Relaxed structures from a DFT study of HCOO adsorbed on Mo(110) precovered with 2.3 (EtCp) per nm²

They can include metastable forms and reference structures, such as a clean host or a free molecule. Learned potentials proposed many of the starting structures, and made any amorphous part.

A slab (C29H37Mo100O2), relaxed in rev-vdW-DF2 with the first 50 atoms held:
168
Lattice="13.6343 0 0 -4.5448 12.8545 0 0 0 25" pbc="T T F"
Mo 0 0 6
Mo 2.727 0 6
Mo 5.454 0 6
Mo 8.181 0 6
Mo 10.907 0 6
Mo -0.909 2.571 6
Mo 1.818 2.571 6
Mo 4.545 2.571 6
Mo 7.272 2.571 6
Mo 9.998 2.571 6
Mo -1.818 5.142 6
Mo 0.909 5.142 6
Mo 3.636 5.142 6
Mo 6.363 5.142 6
Mo 9.089 5.142 6
Mo -2.727 7.713 6
Mo 0 7.713 6
Mo 2.727 7.713 6
Mo 5.454 7.713 6
Mo 8.181 7.713 6
Mo -3.636 10.284 6
Mo -0.909 10.284 6
Mo 1.818 10.284 6
Mo 4.545 10.284 6
Mo 7.272 10.284 6
Mo 0.909 1.286 8.226
Mo 3.636 1.286 8.226
Mo 6.363 1.286 8.226
Mo 9.089 1.286 8.226
Mo 11.816 1.286 8.226
Mo 0 3.856 8.226
Mo 2.727 3.856 8.226
Mo 5.454 3.856 8.226
Mo 8.181 3.856 8.226
Mo 10.907 3.856 8.226
Mo -0.909 6.427 8.226
Mo 1.818 6.427 8.226
Mo 4.545 6.427 8.226
Mo 7.272 6.427 8.226
Mo 9.999 6.427 8.226
Mo -1.818 8.998 8.226
Mo 0.909 8.998 8.226
Mo 3.636 8.998 8.226
Mo 6.363 8.998 8.226
Mo 9.089 8.998 8.226
Mo -2.727 11.569 8.226
Mo 0 11.569 8.226
Mo 2.727 11.569 8.226
Mo 5.454 11.569 8.226
Mo 8.181 11.569 8.226
Mo 0.003 0.004 10.429
Mo 2.706 0.007 10.427
Mo 8.193 0.014 10.444
Mo 4.524 2.55 10.444
Mo 9.998 2.57 10.433
Mo 6.358 5.124 10.406
Mo 0.003 7.731 10.423
Mo 2.708 7.711 10.431
Mo 9.982 10.309 10.425
Mo 1.802 2.588 10.461
Mo 7.257 2.578 10.458
Mo 12.713 2.576 10.492
Mo 0.926 5.143 10.466
Mo 3.653 5.131 10.462
Mo 9.106 5.13 10.482
Mo -1.808 5.16 10.45
Mo -2.726 7.728 10.461
Mo 5.448 7.72 10.478
Mo 8.187 7.705 10.479
Mo -0.921 10.294 10.468
Mo 1.832 10.273 10.462
Mo 4.563 10.3 10.474
Mo 7.269 10.274 10.45
Mo 0.92 12.83 10.456
Mo 6.384 12.843 10.458
Mo 9.083 1.301 12.524
Mo 1.846 6.425 12.55
Mo 4.494 6.421 12.538
Mo 7.241 6.354 12.537
Mo -1.796 9.039 12.535
Mo 3.649 1.333 12.586
Mo 11.743 1.251 12.566
Mo 8.181 3.852 12.554
Mo -0.932 6.438 12.599
Mo 0.925 9.04 12.601
Mo 9.084 9.02 12.579
Mo -0.025 11.595 12.558
Mo 0.885 1.26 12.656
Mo 6.316 1.284 12.694
Mo 2.751 3.824 12.721
Mo -0.014 3.907 12.704
Mo 5.494 3.875 12.694
Mo 3.612 8.935 12.672
Mo 6.376 8.956 12.727
Mo 5.421 11.475 12.658
Mo -2.701 11.585 12.668
Mo 8.194 11.595 12.686
Mo 10.871 3.843 12.754
Mo 10.028 6.436 12.807
Mo 2.737 11.647 12.765
O 6.889 7.548 14.333
O 9.226 7.82 14.348
C 7.974 8.372 14.494
C 12.901 0.377 14.557
C 4.756 1.54 14.618
C 3.569 2.479 14.628
C -0.77 5.337 14.637
C 2.492 9.837 14.588
C 4.843 10.062 14.608
C 5.955 2.411 14.706
C -1.252 3.93 14.727
C 4.124 3.851 14.733
C -2.002 6.202 14.669
C 4.219 11.447 14.661
C 0.577 1.034 14.783
C 10.479 5.271 14.782
C 3.743 9.069 14.807
H 11.971 0.9 14.856
C 5.565 3.798 14.923
H 1.53 9.413 14.941
C 2.753 11.282 14.851
C 8.485 11.789 14.865
C -3.018 12.781 14.872
C 10.942 3.902 14.96
C -3.715 11.534 15.012
H 6.903 2.056 15.131
H 2.422 6.586 15.129
H 4.708 0.641 15.245
H -0.633 3.148 15.171
H 3.552 4.669 15.182
H 0.089 5.646 15.241
H 5.745 9.883 15.211
H 4.713 12.257 15.211
H 2.537 0.058 15.25
H 2.725 2.215 15.27
H 9.548 5.572 15.271
H -1.991 7.115 15.274
H 10.295 9.422 15.341
H -1.05 10.551 15.332
H 0.701 1.909 15.428
H 7.907 8.998 15.399
H 7.741 11.249 15.459
H 7.41 4.659 15.582
H 6.053 5.766 15.634
H 2.198 11.832 15.617
H 10.521 1.919 15.703
H 9.15 3.018 15.713
H 4.768 7.43 15.723
C 6.335 4.721 15.829
C -3.168 10.387 15.839
C 10.236 2.964 15.909
C 3.86 8.031 15.902
C 2.647 7.123 16.075
C -1.693 10.494 16.23
H 1.744 7.687 16.354
H -1.387 9.602 16.798
H 9.857 10.354 16.765
H 2.827 6.37 16.858
H 4.033 8.564 16.861
H -1.492 11.376 16.856
C 6.12 4.382 17.312
C 10.52 3.304 17.379
H 6.441 3.352 17.535
H 11.595 3.221 17.599
H 10.208 4.333 17.611
H 5.057 4.468 17.585
H 6.694 5.065 17.957
H 9.98 2.622 18.054

A slab (C29H37Mo100O2), relaxed in rev-vdW-DF2 with the first 50 atoms held:
168
Lattice="13.6343 0 0 -4.5448 12.8545 0 0 0 25" pbc="T T F"
Mo 0 0 6
Mo 2.727 0 6
Mo 5.454 0 6
Mo 8.181 0 6
Mo 10.907 0 6
Mo -0.909 2.571 6
Mo 1.818 2.571 6
Mo 4.545 2.571 6
Mo 7.272 2.571 6
Mo 9.998 2.571 6
Mo -1.818 5.142 6
Mo 0.909 5.142 6
Mo 3.636 5.142 6
Mo 6.363 5.142 6
Mo 9.089 5.142 6
Mo -2.727 7.713 6
Mo 0 7.713 6
Mo 2.727 7.713 6
Mo 5.454 7.713 6
Mo 8.181 7.713 6
Mo -3.636 10.284 6
Mo -0.909 10.284 6
Mo 1.818 10.284 6
Mo 4.545 10.284 6
Mo 7.272 10.284 6
Mo 0.909 1.286 8.226
Mo 3.636 1.286 8.226
Mo 6.363 1.286 8.226
Mo 9.089 1.286 8.226
Mo 11.816 1.286 8.226
Mo 0 3.856 8.226
Mo 2.727 3.856 8.226
Mo 5.454 3.856 8.226
Mo 8.181 3.856 8.226
Mo 10.907 3.856 8.226
Mo -0.909 6.427 8.226
Mo 1.818 6.427 8.226
Mo 4.545 6.427 8.226
Mo 7.272 6.427 8.226
Mo 9.999 6.427 8.226
Mo -1.818 8.998 8.226
Mo 0.909 8.998 8.226
Mo 3.636 8.998 8.226
Mo 6.363 8.998 8.226
Mo 9.089 8.998 8.226
Mo -2.727 11.569 8.226
Mo 0 11.569 8.226
Mo 2.727 11.569 8.226
Mo 5.454 11.569 8.226
Mo 8.181 11.569 8.226
Mo 0.025 -0.001 10.446
Mo 8.179 0.007 10.418
Mo 4.561 2.583 10.412
Mo 9.976 2.572 10.447
Mo 9.103 5.15 10.446
Mo 11.824 5.111 10.442
Mo 6.381 5.167 10.449
Mo 0.008 7.702 10.409
Mo 8.175 7.731 10.436
Mo 7.274 10.281 10.421
Mo 9.983 10.274 10.407
Mo 12.712 2.544 10.461
Mo 1.804 2.581 10.485
Mo 7.261 2.587 10.468
Mo 3.657 5.133 10.467
Mo 0.9 5.153 10.462
Mo 2.74 7.689 10.469
Mo 5.443 7.723 10.473
Mo 10.906 7.702 10.479
Mo -0.916 10.274 10.458
Mo 1.808 10.269 10.452
Mo 4.536 10.287 10.483
Mo -1.799 12.847 10.484
Mo 0.925 12.844 10.481
Mo 6.385 12.853 10.46
Mo 9.108 1.303 12.542
Mo 2.742 3.878 12.544
Mo -1.845 8.973 12.535
Mo 5.415 11.634 12.538
Mo 3.709 1.312 12.554
Mo 6.371 1.284 12.55
Mo 11.86 1.27 12.564
Mo 1.835 6.361 12.588
Mo 7.28 6.376 12.595
Mo 10.002 6.398 12.577
Mo 0.917 9.034 12.591
Mo -2.755 11.545 12.578
Mo 0.979 1.309 12.701
Mo 5.44 3.838 12.706
Mo 8.177 3.872 12.704
Mo 10.929 3.904 12.653
Mo 4.598 6.439 12.714
Mo -0.883 6.464 12.673
Mo 3.581 8.968 12.705
Mo 9.087 8.989 12.652
Mo 6.397 9.056 12.684
Mo 2.74 11.614 12.742
Mo 8.166 11.555 12.656
Mo 0.01 3.793 12.765
Mo 0.007 11.512 12.813
O 2.421 1.141 14.324
O -1.55 11.711 14.356
C 11.475 5.368 14.533
C 6.488 10.828 14.523
C -2.5 12.69 14.503
C 12.061 3.959 14.649
C 7.455 5.179 14.627
C 0.202 5.51 14.6
C 6.269 6.108 14.637
C 2.025 9.239 14.63
C 6.893 3.801 14.717
C 5.072 5.246 14.73
C 0.8 10.117 14.661
C 3.191 10.157 14.731
C -1.028 6.325 14.783
C 7.974 9.077 14.786
C 6.543 9.387 14.816
C 8.735 10.335 14.781
H 5.587 11.41 14.803
C 1.295 11.509 14.778
C 7.8 11.468 14.795
C 5.451 3.863 14.946
C -0.114 4.087 14.867
H 1.159 5.913 14.981
H -2.152 8.94 15.043
C 2.739 11.526 14.957
H 4.119 5.621 15.123
H 10.551 5.596 15.088
H 7.463 2.977 15.16
H 11.534 3.177 15.208
H 2.715 3.503 15.206
H 8.366 8.163 15.238
H 2.019 8.327 15.237
H 4.131 9.819 15.174
H 9.735 10.398 15.212
H 8.304 5.446 15.267
H 6.326 6.993 15.273
H -0.057 9.819 15.269
H 0.703 12.293 15.261
H 11.551 0.471 15.447
H -3.105 12.535 15.408
H 4.719 1.897 15.45
H 5.846 8.881 15.49
H 13.297 0.385 15.625
H 0.427 3.49 15.604
H 4.421 12.735 15.614
C 7.833 12.646 15.744
H 7.389 0.632 15.772
C 4.71 2.919 15.866
C -2.189 8.301 15.95
C 3.376 12.525 15.894
C -1.057 7.285 15.95
H -0.087 7.808 15.986
H 10.458 7.814 15.957
C 3.274 3.347 16.149
H 2.736 2.569 16.709
H 3.239 4.282 16.73
H 5.266 2.873 16.824
H -2.131 8.967 16.825
H -1.112 6.689 16.886
C 7.654 12.236 17.213
H 6.716 11.675 17.353
C 3.306 12.071 17.359
H 3.861 11.132 17.506
H 8.482 11.589 17.543
H 2.263 11.896 17.666
H 12.171 0.263 17.871
H 3.738 12.83 18.029

A slab (C29H37Mo100O2), relaxed in rev-vdW-DF2 with the first 50 atoms held:
168
Lattice="13.6343 0 0 -4.5448 12.8545 0 0 0 25" pbc="T T F"
Mo 0 0 6
Mo 2.727 0 6
Mo 5.454 0 6
Mo 8.181 0 6
Mo 10.907 0 6
Mo -0.909 2.571 6
Mo 1.818 2.571 6
Mo 4.545 2.571 6
Mo 7.272 2.571 6
Mo 9.998 2.571 6
Mo -1.818 5.142 6
Mo 0.909 5.142 6
Mo 3.636 5.142 6
Mo 6.363 5.142 6
Mo 9.089 5.142 6
Mo -2.727 7.713 6
Mo 0 7.713 6
Mo 2.727 7.713 6
Mo 5.454 7.713 6
Mo 8.181 7.713 6
Mo -3.636 10.284 6
Mo -0.909 10.284 6
Mo 1.818 10.284 6
Mo 4.545 10.284 6
Mo 7.272 10.284 6
Mo 0.909 1.286 8.226
Mo 3.636 1.286 8.226
Mo 6.363 1.286 8.226
Mo 9.089 1.286 8.226
Mo 11.816 1.286 8.226
Mo 0 3.856 8.226
Mo 2.727 3.856 8.226
Mo 5.454 3.856 8.226
Mo 8.181 3.856 8.226
Mo 10.907 3.856 8.226
Mo -0.909 6.427 8.226
Mo 1.818 6.427 8.226
Mo 4.545 6.427 8.226
Mo 7.272 6.427 8.226
Mo 9.999 6.427 8.226
Mo -1.818 8.998 8.226
Mo 0.909 8.998 8.226
Mo 3.636 8.998 8.226
Mo 6.363 8.998 8.226
Mo 9.089 8.998 8.226
Mo -2.727 11.569 8.226
Mo 0 11.569 8.226
Mo 2.727 11.569 8.226
Mo 5.454 11.569 8.226
Mo 8.181 11.569 8.226
Mo 0.003 0.004 10.429
Mo 2.706 0.007 10.427
Mo 8.193 0.014 10.444
Mo 4.524 2.55 10.444
Mo 9.998 2.57 10.433
Mo 6.358 5.124 10.406
Mo 0.003 7.73 10.423
Mo 2.708 7.711 10.431
Mo 9.982 10.309 10.425
Mo 1.802 2.588 10.461
Mo 7.257 2.578 10.458
Mo 12.713 2.576 10.492
Mo 0.926 5.143 10.466
Mo 3.653 5.131 10.462
Mo 9.106 5.13 10.482
Mo -1.808 5.16 10.45
Mo -2.726 7.728 10.461
Mo 5.448 7.72 10.478
Mo 8.187 7.705 10.479
Mo -0.921 10.294 10.468
Mo 1.832 10.273 10.462
Mo 4.563 10.3 10.474
Mo 7.269 10.274 10.451
Mo 0.92 12.83 10.456
Mo 6.383 12.843 10.458
Mo 9.083 1.301 12.524
Mo 1.846 6.424 12.55
Mo 4.494 6.421 12.538
Mo 7.241 6.355 12.537
Mo -1.796 9.04 12.535
Mo 3.649 1.333 12.586
Mo 11.743 1.252 12.565
Mo 8.18 3.852 12.554
Mo -0.932 6.437 12.6
Mo 0.925 9.04 12.601
Mo 9.084 9.02 12.579
Mo -0.025 11.595 12.558
Mo 0.884 1.259 12.657
Mo 6.315 1.284 12.694
Mo 2.75 3.824 12.722
Mo -0.014 3.907 12.704
Mo 5.494 3.876 12.694
Mo 3.612 8.935 12.671
Mo 6.375 8.956 12.727
Mo 5.421 11.475 12.659
Mo -2.701 11.584 12.668
Mo 8.193 11.596 12.686
Mo 10.871 3.843 12.753
Mo 10.027 6.436 12.807
Mo 2.736 11.646 12.765
O 6.889 7.548 14.333
O 9.226 7.82 14.348
C 7.974 8.372 14.494
C 12.903 0.379 14.556
C 4.757 1.541 14.618
C 3.569 2.479 14.628
C -0.771 5.335 14.638
C 2.491 9.837 14.587
C 4.843 10.061 14.608
C 5.955 2.413 14.705
C -1.253 3.928 14.728
C 4.124 3.852 14.733
C -2.003 6.199 14.669
C 4.218 11.446 14.662
C 0.579 1.033 14.784
C 10.478 5.269 14.782
C 3.742 9.069 14.806
H 11.973 0.903 14.854
C 5.565 3.8 14.922
H 1.53 9.412 14.94
C 2.752 11.281 14.851
C 8.484 11.791 14.865
C -3.018 12.779 14.875
C 10.941 3.9 14.96
C -3.717 11.534 15.016
H 6.904 2.058 15.13
H 2.425 6.583 15.126
H 4.71 0.642 15.245
H -0.634 3.146 15.172
H 3.551 4.668 15.183
H 0.088 5.643 15.242
H 5.744 9.882 15.211
H 4.712 12.256 15.212
H 2.538 0.055 15.252
H 2.726 2.215 15.271
H 9.546 5.57 15.27
H -1.992 7.112 15.275
H -1.057 10.535 15.334
H 0.705 1.91 15.425
H 7.906 8.999 15.399
H 10.282 9.421 15.356
H 7.738 11.253 15.459
H 7.409 4.666 15.579
H 6.047 5.767 15.638
H 2.197 11.83 15.618
H 10.516 1.914 15.692
H 9.146 3.013 15.7
H 4.767 7.431 15.724
C 6.333 4.723 15.829
C -3.174 10.388 15.848
C 10.231 2.958 15.902
C 3.858 8.03 15.902
C 2.645 7.121 16.072
C -1.698 10.488 16.234
H 1.741 7.685 16.348
H -1.397 9.598 16.808
H 9.853 10.365 16.776
H 2.824 6.369 16.856
H 4.028 8.563 16.861
H -1.49 11.373 16.855
C 6.125 4.378 17.311
C 10.508 3.29 17.374
H 6.451 3.349 17.53
H 11.582 3.205 17.601
H 10.195 4.319 17.61
H 5.063 4.459 17.589
H 9.963 2.606 18.043
H 6.699 5.061 17.956

A slab (C29H37Mo100O2), relaxed in rev-vdW-DF2 with the first 50 atoms held:
168
Lattice="13.6343 0 0 -4.5448 12.8545 0 0 0 25" pbc="T T F"
Mo 0 0 6
Mo 2.727 0 6
Mo 5.454 0 6
Mo 8.181 0 6
Mo 10.907 0 6
Mo -0.909 2.571 6
Mo 1.818 2.571 6
Mo 4.545 2.571 6
Mo 7.272 2.571 6
Mo 9.998 2.571 6
Mo -1.818 5.142 6
Mo 0.909 5.142 6
Mo 3.636 5.142 6
Mo 6.363 5.142 6
Mo 9.089 5.142 6
Mo -2.727 7.713 6
Mo 0 7.713 6
Mo 2.727 7.713 6
Mo 5.454 7.713 6
Mo 8.181 7.713 6
Mo -3.636 10.284 6
Mo -0.909 10.284 6
Mo 1.818 10.284 6
Mo 4.545 10.284 6
Mo 7.272 10.284 6
Mo 0.909 1.286 8.226
Mo 3.636 1.286 8.226
Mo 6.363 1.286 8.226
Mo 9.089 1.286 8.226
Mo 11.816 1.286 8.226
Mo 0 3.856 8.226
Mo 2.727 3.856 8.226
Mo 5.454 3.856 8.226
Mo 8.181 3.856 8.226
Mo 10.907 3.856 8.226
Mo -0.909 6.427 8.226
Mo 1.818 6.427 8.226
Mo 4.545 6.427 8.226
Mo 7.272 6.427 8.226
Mo 9.999 6.427 8.226
Mo -1.818 8.998 8.226
Mo 0.909 8.998 8.226
Mo 3.636 8.998 8.226
Mo 6.363 8.998 8.226
Mo 9.089 8.998 8.226
Mo -2.727 11.569 8.226
Mo 0 11.569 8.226
Mo 2.727 11.569 8.226
Mo 5.454 11.569 8.226
Mo 8.181 11.569 8.226
Mo 13.625 0.019 10.432
Mo 1.826 2.591 10.435
Mo 7.283 2.567 10.403
Mo 0.888 5.139 10.438
Mo 9.076 5.128 10.444
Mo 2.729 7.725 10.435
Mo 5.452 7.689 10.416
Mo 10.896 7.733 10.433
Mo -0.903 10.265 10.446
Mo 1.801 10.286 10.437
Mo 0.911 12.83 10.442
Mo 8.197 0.02 10.466
Mo 10.024 2.547 10.476
Mo -0.914 2.583 10.486
Mo 4.556 2.553 10.454
Mo 3.606 5.147 10.458
Mo 6.332 5.138 10.454
Mo 11.799 5.159 10.477
Mo 0.006 7.693 10.476
Mo 8.181 7.709 10.488
Mo 4.543 10.311 10.46
Mo 7.272 10.268 10.483
Mo 9.99 10.296 10.475
Mo 6.382 12.828 10.465
Mo -1.814 12.851 10.466
Mo 2.762 3.822 12.529
Mo -0.937 6.437 12.548
Mo 9.115 1.232 12.615
Mo 0.984 1.329 12.629
Mo 3.662 1.278 12.619
Mo 6.387 1.379 12.643
Mo -0.038 3.852 12.592
Mo 5.419 3.885 12.569
Mo 8.177 3.906 12.58
Mo 3.57 8.928 12.567
Mo 6.348 8.94 12.58
Mo -1.807 9.048 12.557
Mo 9.161 9.088 12.648
Mo 5.452 11.543 12.643
Mo -2.665 11.59 12.593
Mo 10.803 3.873 12.706
Mo 1.773 6.356 12.715
Mo 4.524 6.446 12.684
Mo 7.256 6.383 12.706
Mo 10.009 6.498 12.71
Mo 0.932 8.95 12.68
Mo 0.068 11.609 12.652
Mo 2.775 11.568 12.709
Mo 8.268 11.707 12.696
Mo 11.777 1.289 12.813
O 8.442 10.162 14.317
O 6.08 10.271 14.289
C 5.141 0.281 14.524
C 7.225 9.532 14.496
C 7.497 0.513 14.562
C -0.123 2.186 14.554
C 9.286 4.137 14.617
C 8.056 5.011 14.611
C 3.738 7.816 14.604
C 2.495 8.667 14.621
C 1.226 11.752 14.644
C -4.076 12.769 14.603
C 12.591 0.024 14.673
C 10.444 5.065 14.714
C 3.27 6.412 14.713
C 8.545 6.41 14.712
C 1.35 7.733 14.723
C 1.014 1.266 14.769
C 6.24 1.284 14.761
C 2.688 11.935 14.813
H 8.445 0.939 14.949
C 12.238 1.46 14.888
H -0.036 3.239 14.889
C 1.829 6.372 14.931
C 9.986 6.431 14.923
H 4.213 0.47 15.088
H 5.062 3.875 15.055
H -3.567 11.915 15.078
H 9.266 3.239 15.241
H 7.21 4.712 15.235
H 11.402 4.761 15.152
H 3.891 5.628 15.157
H 7.928 7.191 15.161
H 0.392 8.035 15.162
H 4.594 8.16 15.194
H 0.73 10.974 15.235
H 2.506 9.556 15.251
H 7.477 12.161 15.271
H 1.878 1.505 15.393
H 7.18 8.967 15.442
H 3.288 11.365 15.528
H -1.87 7.434 15.57
H 10.311 8.43 15.633
H 1.597 4.397 15.714
H 0.097 5.337 15.654
C 10.689 7.411 15.828
C 6.172 2.224 15.942
H 4.035 2.709 15.905
C 5.014 3.212 15.945
C 1.176 5.405 15.882
H 7.126 2.773 16
C 11.485 1.827 16.149
H 11.197 2.89 16.119
H 10.546 1.247 16.186
H 5.035 3.852 16.841
H 6.123 1.61 16.867
C 10.515 7.054 17.311
C 12.304 1.569 17.422
H -0.408 2.171 17.426
C 1.37 5.808 17.351
H 12.596 0.511 17.499
H 10.924 6.054 17.527
H 0.926 6.795 17.549
H 2.439 5.862 17.605
H 9.451 7.049 17.592
H 0.894 5.079 18.025
H -2.6 7.78 17.955
H 11.726 1.831 18.321
